adlayer of AlCl on the Al termination of RuAl(100), supercell area of 1.07 nm² / rev-vdW-DF2 / work function (0.9 per nm²) 3.96 eV / mean Bader charge per adsorbate (0.9 per nm²) -0.70 e / work function (3.7 per nm²) 4.44 eV / mean Bader charge per adsorbate (3.7 per nm²) -0.40 e / work function (4.7 per nm²) 4.27 eV / mean Bader charge per adsorbate (4.7 per nm²) -0.26 e
NbSi2 (space group P6222), free-standing 0.45 nm diameter [10-10] nanowire, 9 atoms per repeat, as Nb3Si6 / PBEsol on rescaled r2SCAN geometries (remark: this method missed its lab check on elements' work functions; partly reconstructed from the ideal cut) / work function 4.56 eV
atomic oxygen overlayer on the nickel (111) surface, supercell area of 0.85 nm² / rev-vdW-DF2 / work function (1.2 per nm²) 5.50 eV / mean Bader charge per adsorbate (1.2 per nm²) -0.85 e / work function (4.7 per nm²) 5.99 eV / mean Bader charge per adsorbate (4.7 per nm²) -0.84 e / work function (7.1 per nm²) 6.35 eV / mean Bader charge per adsorbate (7.1 per nm²) -0.81 e
F-adsorbed Al(110) (θ = 17.8 F/nm², initially adsorbate-free surface), 0.90 nm² supercell / RPBE//r2SCAN+rVV10 (remark: a rebuilt layer, which a real surface needn't reach; r2SCAN+rVV10 missed its lab check on level shifts) / work function 3.78 eV / change in work function from the unmodified surface -0.25 eV
epitaxial Pd strained to the in-plane lattice of Nb(110), film thickness 1 ML / r2SCAN+rVV10 / work function 4.26 eV / shortest distance from the first layer to substrate Nb 2.67 Å / Bader charge per atom of the first layer -0.48 e / magnitude of the top layer's Hirshfeld spin moment per atom 0.00 μB / top layer's d-band centre relative to the Fermi level -2.38 eV
NbAs (space group I41md), free-standing 0.8 nm diameter [110] nanowire, 14 atoms per repeat, as Nb7As7 / PBEsol on rescaled r2SCAN geometries (remark: this method missed its lab check on elements' work functions; partly reconstructed from the ideal cut) / work function 4.36 eV
NH(ads) layer on C49-TiSi2(021) (Si-term., a < c < b), supercell area of 1.36 nm² / rev-vdW-DF2 (remark: the surface itself rearranges; a forced packing, past saturation) / work function (16.2 per nm²) 4.39 eV / mean Bader charge per adsorbate (16.2 per nm²) -1.40 e
adlayer of NH on the Si termination of CoSi2(111), supercell area of 1.12 nm² / rev-vdW-DF2 (remark: the surface itself rearranges; at best metastable in rev-vdW-DF2; lies above a mixture of thinner and denser layers in rev-vdW-DF2) / work function (13.5 per nm²) 3.85 eV / mean Bader charge per adsorbate (13.5 per nm²) -1.35 e
epitaxial W strained to the in-plane lattice of Pd(111), film thickness 1 ML / r2SCAN+rVV10 (remark: the slab's magnetism may be an artefact) / work function 5.75 eV / shortest distance from the first layer to substrate Pd 2.68 Å / Bader charge per atom of the first layer 0.30 e / magnitude of the top layer's Hirshfeld spin moment per atom 0.01 μB / top layer's d-band centre relative to the Fermi level -0.01 eV
NH on RhAl(110) with mixed Al/Rh termination, supercell area of 1.01 nm² / rev-vdW-DF2 (remark: the surface itself rearranges; may be far too high, as forms that rebuild the surface were set aside) / work function (13.8 per nm²) 3.89 eV / mean Bader charge per adsorbate (13.8 per nm²) -1.19 e
Cl-adsorbed Mo(100) (θ = 1.3 Cl/nm², initially adsorbate-free surface), 0.79 nm² supercell / RPBE//r2SCAN+rVV10 (remark: a rebuilt layer, which a real surface needn't reach; r2SCAN+rVV10 missed its lab check on level shifts; r2SCAN+rVV10's magnetism here may be an artefact) / work function 4.14 eV / change in work function from the unmodified surface 0.23 eV
surface-bound CN on the (0001) facet of ruthenium, supercell area of 1.02 nm² / rev-vdW-DF2 (remark: at best metastable in rev-vdW-DF2) / work function (11.8 per nm²) 8.83 eV / mean Bader charge per adsorbate (11.8 per nm²) -0.40 e
nickel disilicide (space group Fm-3m, #225), freestanding 0.31 nm thick membrane with (111) surface orientation, made, atomic layers: 3, termination: Si on Ni (both surfaces), as-cut outer layer spacing: 0.78 Å / PBEsol on rescaled r2SCAN geometries (remark: this method missed its lab check on elements' work functions) / work function 4.43 eV
CH2CHCH2 adlayer on Si-terminated MnP-type RhSi(011) (b < a < c), supercell area of 1.58 nm² / rev-vdW-DF2 (remark: lies above a mixture of thinner and denser layers in rev-vdW-DF2) / work function (6.9 per nm²) 4.24 eV / mean Bader charge per adsorbate (6.9 per nm²) -0.50 e
OH on CoSi(100) with mixed Co/Si termination, supercell area of 1.17 nm² / rev-vdW-DF2 / work function (0.9 per nm²) 4.69 eV / mean Bader charge per adsorbate (0.9 per nm²) -0.77 e / work function (3.4 per nm²) 4.56 eV / mean Bader charge per adsorbate (3.4 per nm²) -0.77 e / work function (5.1 per nm²) 4.60 eV / mean Bader charge per adsorbate (5.1 per nm²) -0.77 e
platinum (space group Fm-3m, #225), free-standing wire, 0.98 nm across and running along [110],, 14 atoms/cell / RPBE on rescaled PBEsol geometries (remark: this method missed its lab check on elements' work functions) / work function 5.35 eV